With r²SCAN with spin-orbit coupling, we obtain for trigonal InScSb2B3N3Te6 in P3, No. 143 an overall share of the conduction edge's spins on one axis in r2SCAN of 50 % and a valley splitting of the valence edge in r2SCAN of 77 meV.